r2SCAN predicts that cubic Fe3Rh5 in Im-3m has an E_f of -0.07 eV atom⁻¹.